Computed values

γ-InSe:Cd (R3m) with 3.12% of In replaced by Cd (5.3 × 10^20 cm^-3), bulk layered crystal, periodic array of neutral dopants, site beside 3 Se and 1 In (in its layer's lower half, along z), at the undoped r2SCAN+rVV10 lattice, site symmetry 3m by r²SCAN+rVV10 (remark: not checked against measurements; another form is close in energy, and other methods may prefer it) => Δc/c upon cell relaxation -1.136 %, lattice strain perpendicular to the c axis upon cell relaxation 0.296 %, linear lattice dilation per unit dopant density -3.42 Å3, theoretical change in E_g due only to the lattice strain from the dopants -0.107 eV